H_i in amorphous InGaZnO4 with a low mass density of 5.24 g/cm³, realization no. 3 of the 168-atom cell by HISS + transition-state theory with r2SCAN prefactors (remark: a learned potential made the glass; the activation energy is too high, to judge by measurements) -> Ea(D) of the defect (q = +1, 100–400 °C) 1.30 eV, log10 of the pre-exponential factor of the diffusion coefficient in cm²/s, q = +1, from 100 to 400 °C -2.1